P63/mmc Mg(10-10) on Pnma HfSi(110) was studied in r2SCAN+rVV10, where its separation work equals 1.81 J/m², its shortest interfacial contact distance equals 2.62 Å and its ΔΦ (Mg relative to HfSi) equals -0.183 eV.

a film of orthorhombic PtGe(001) on tetragonal AlGaAs2(001) [zincblende (100)] was studied in r2SCAN+rVV10 (remark: this method failed a lab check: work of separation), where its separation work equals 1.50 J/m².

Within r2SCAN+rVV10, a film of cubic Cu(100) on cubic RbF(100) (remark: this method failed a lab check: work of separation) is found to have a separation work of 0.353 J/m².

P63/mmc Mg(10-10) on P42/mnm RuO2(110) was studied in r2SCAN+rVV10, where its separation work equals 3.34 J/m², its shortest interfacial contact distance equals 1.90 Å and its ΔΦ (Mg relative to RuO2) equals -1.83 eV.

Fm-3m Ag(110) on Fm-3m Rh(111), fit 4 was studied in r2SCAN+rVV10, where its separation work equals 2.75 J/m², its shortest interfacial contact distance equals 2.64 Å and its ΔΦ (Ag relative to Rh) equals -0.964 eV.

a film of cubic CsPbF3(100) on cubic Si(100), fit 2 was studied in r2SCAN+rVV10, where its separation work equals 0.587 J/m², its shortest interfacial contact distance equals 1.68 Å and its interface dipole potential step ΔV equals -2.40 eV.

a film of orthorhombic CuSe2(010) on hexagonal Co(0001) was studied in r2SCAN+rVV10, where its separation work equals 2.17 J/m², its shortest interfacial contact distance equals 2.34 Å and its ΔΦ (CuSe2 relative to Co) equals 0.203 eV.

a film of orthorhombic Rb2S3(100) on cubic ZnTe(110) was studied in r2SCAN+rVV10, where its separation work equals 0.553 J/m², its shortest interfacial contact distance equals 2.37 Å and its interface dipole potential step ΔV equals -1.06 eV.

Within r2SCAN+rVV10, a film of hexagonal BaAgP(10-10) on cubic ScNiSb(110), fit 2 is found to have a separation work of 1.19 J/m², a shortest interfacial contact distance of 2.53 Å and an interface dipole potential step ΔV of -0.464 eV.

a film of hexagonal Co(10-11) on tetragonal Cu2CdSiTe4(110) was studied in r2SCAN+rVV10 (remark: this method failed a lab check: work of separation), where its separation work equals 1.70 J/m².

Within r2SCAN+rVV10, a film of cubic BaO(100) on tetragonal ZnGeP2(100) is found to have a separation work of 1.04 J/m², a shortest interfacial contact distance of 1.84 Å and an interface dipole potential step ΔV of -2.82 eV.

P21/c SrNb2O6(010) on Fd-3m Bi2Sn2O7(110) was studied in r2SCAN+rVV10, where its separation work equals 1.00 J/m², its shortest interfacial contact distance equals 2.03 Å and its interface dipole potential step ΔV equals -0.0499 eV.